Simulation summary

| crystal | symmetry | theory | remark | result | measured |
|---|---|---|---|---|---|
| BaMgH₄ (barium magnesium hydride) | #63 | r²SCAN | - | total magnetic moment per atom 0.0 Bohr magnetons per atom | - |
| L21 Fe₂TaAl | - | HSE | - | theoretical E_gap 1.8 eV | - |
| Cd₂Mn₃Te₅ (cadmium manganese telluride) | #160 | r2SCAN+rVV10 | the magnetic order is undecided | maximum local moment m_max 4.43 Bohr magnetons; magnetization 0.00 T; magnitude of the spin polarization at the Fermi level 0.0 %; E(lowest non-FM order) − E(FM) -95 meV per magnetic atom | - |
| Cs3ZnF5 | P-43m | r²SCAN | - | total magnetic moment per atom 0.0 Bohr magnetons per atom | - |
| Ba₂CrNpO₆ (barium chromium neptunium oxide) | #225 | r2SCAN+U | - | density 7.67 g/cm^3 | - |
| NbS2Cl2 | C2/m | HSE06+D3 | - | theoretical smallest direct band-gap energy Eg,dir 2.40 eV; density 3.67 g/cm^3; energy relative to competing phases -65 meV atom⁻¹ | density = 3.45 g/cm³ (monoclinic, X-ray density) |
| β-Na₃PS₄ | - | r²SCAN | - | electronic part of the relative permittivity at the r²SCAN level 3.86 | - |
| AgCuS₄ (silver copper sulfide) | #10 | derived from the RPA on formation and cohesion (on PBEsol's orbitals) | - | ΔEf per S atom (RPA) -0.09 eV | - |
| C1 O6 Si2 | #166 | r²SCAN | - | E_f -2.4 eV atom⁻¹ | - |
| LiBiF₆ (lithium bismuth fluoride) | #148 | r2SCAN+rVV10 | - | E_f -2.4 eV atom⁻¹ | - |
| LiFeTiI6 | C2 | r2SCAN+U+rVV10 | - | total magnetic moment per atom 0.0 Bohr magnetons per atom | - |
| Ni₂SiO₄ spinel | - | r2SCAN+U+rVV10 | - | total magnetic moment per atom 0.0 Bohr magnetons per atom | - |
| RaCuO2I | Cmcm | HSE | - | E_f -1.4 eV atom⁻¹ | - |
| SrYAgSe₃ (strontium yttrium silver selenide) | #63 | HSEsol | - | E_f -1.7 eV atom⁻¹ | - |
| K₂TiO₃ (potassium titanium oxide) | #63 | HSE | - | total magnetic moment per atom 0.0 Bohr magnetons per atom | - |
| Ti₇F₂₇ (titanium fluoride) | #1 | r2SCAN+U | - | cell volume per atom 16 Å³/atom | - |
| Co1 Ge1 La2 Sb1 | #129 | r²SCAN | - | theoretical E_gap 0.0 eV | - |
| Sr₂VWO₆ (strontium vanadium tungsten oxide) | #87 | HSE | - | cell volume per atom 12 Å³/atom | - |
| CrF₂ (chromium fluoride) | #14 | HSE | - | total magnetic moment per atom 0.0 Bohr magnetons per atom | - |
| Co2Zn | Fd-3m | GGA-PBE | - | E_f 0.1 eV atom⁻¹ | - |
| CsAgI2 | I4/mcm | r2SCAN+rVV10 | - | E_f -1.0 eV atom⁻¹ | - |
| TlV₂O₅ (thallium vanadium oxide) | #9 | r²SCAN | - | density 4.91 g/cm^3; energy relative to competing phases 37 meV atom⁻¹; atomization energy per atom 5.48 eV atom⁻¹ | - |
| cubic perovskite RbFeF₃ | - | r²SCAN | - | maximum local moment m_max 3.41 Bohr magnetons; magnetization 0.00 T; E(lowest non-FM order) − E(FM) -70 meV per magnetic atom | ordered moment = 4.3 μB (perovskite, for Fe, neutron diffraction); RbFeF3 (phase not stated): saturation moment per atom = 0.103 μB (1.46 K, weak spontaneous moment) |
| Ra4BiAsO | I4mm | r²SCAN | - | theoretical smallest direct band-gap energy Eg,dir 1.00 eV | - |